Computed values

- hafnium oxide (P4₂/nmc, #137), Gd_{Hf} defect: HSE off-center displacement of Gd (charge state +1) 0.10 Å